Simulation summary

Experimentally, NdNiO3 (Pnma) has an ordered moment of 0.8 μB (perovskite, for Nd, 0.2 K, small-moment Nd site).
Task: estimate the r²SCAN result for perovskite NdNiO3 (space group Pnma) (remark: 4f moments left out).
Answer: largest atomic moment 0.97 μB, magnetisation 0.21 T, size of the spin polarisation at Fermi level 100 % and lead of parallel spins over the best other order 16 meV per magnetic atom